Within r²SCAN+rVV10//rev-vdW-DF2, the reaction CF* → C* + F* on Ru(0001) precovered with 3.9 CN per nm² (surface cell area 1.02 nm²) (remark: not checked against measurements) is found to have a Δ_rE for separately adsorbed species of 0.02 eV.